At the HISS level, an O-vacancy center (2 adjacent O exchanged for 2 N) near the interface in model 2 of the all-amorphous SiO2-on-InGaZnO4 heterostructure (0.5 Å from interface 1 on the amorphous InGaZnO4 side) (remark: one site in one model; shallow levels aren't counted) shows a thermodynamically stable charge state with E_F at the valence band maximum of amorphous InGaZnO4 of 3 e and a stable charge q with the Fermi energy at the amorphous InGaZnO4 conduction-band edge of 0.00 e.
According to r²SCAN, oxygen vacancy near the a-Al2O3/a-InGaZnO4 interface (2.5 Å from interface 2 on the amorphous InGaZnO4 side) (remark: one site in one model; shallow levels aren't counted; a nearby site is lower; a lower state of another sort isn't counted; a lower structure may be missing) has a thermodynamically stable charge state with E_F at the valence band maximum of amorphous InGaZnO4 of 2 e and a stable charge q with the Fermi energy at the amorphous InGaZnO4 conduction-band edge of 0.00 e.